Computed values

compound & case & functional & remark & result \\
\hline
one Ir atom on free-standing monolayer 1H-MoS2 with one S vacancy in the upper face, at 2% biaxial tension & - & HSE06+rVV10 on r2SCAN+rVV10 geometries & the same calculation in r2SCAN+rVV10 missed its lab check & binding energy (at its deepest site, against the free atom, positive if bound) 5.67 eV; energy relative to the free atom (at the transition state for passing through) -2.95 eV; energy relative to an adatom on the pristine sheet (at its deepest site) -2.52 eV; energy relative to an adatom on the pristine sheet (at the transition state for passing through) 0.20 eV \\
bare W(110) slab & reaction MoCl5 → MoCl4* + Cl* at a full inhibitor layer of thiophene (bound by thiophene → C4H4S*; 2.7 per nm²), 1.48 nm² supercell, gas pressure 10 Pa & transition-state theory on optB88-vdW//r2SCAN+rVV10 & not checked against measurements; from a constrained structure, not a true saddle; the adsorbed precursor is ionized, so this holds only at about one per cell; the product can fall back, so it assumes a further step that takes 1 s; with estimated vibrations & log10 of the net rate per site in s⁻¹, ignoring competing reactions (250 °C) -1.5; log10 of the net rate per site in s⁻¹, ignoring competing reactions (400 °C) -2.4; log10 of the net rate per site in s⁻¹, ignoring competing reactions (550 °C) -4.4 \\
Br⁻ production by DEA to gas-phase SeOBr2 with SeOBr as the neutral fragment & - & ωB97M-V//ωB97X-D3(BJ) & not checked against measurements & thermochemical threshold energy at 0 K -1.71 eV \\
bimolecular gas-phase insertion step SiCl2 + SiH3N(CH3)2 → CH3N(CH3)SiH2SiHCl2 & - & transition-state theory with Eckart tunneling on CCSD(T)//ωB97X-D3(BJ) & the same calculation in ωB97M-V missed its lab check on rates; may be far slower at low pressure & log10 of the rate constant in cm³ molecule⁻¹ s⁻¹ (100 °C, high-pressure limit) -20.3; log10 of the rate constant in cm³ molecule⁻¹ s⁻¹ (200 °C, high-pressure limit) -19.3; log10 of the rate constant in cm³ molecule⁻¹ s⁻¹ (300 °C, high-pressure limit) -18.6; log10 of the rate constant in cm³ molecule⁻¹ s⁻¹ (400 °C, high-pressure limit) -18.0 \\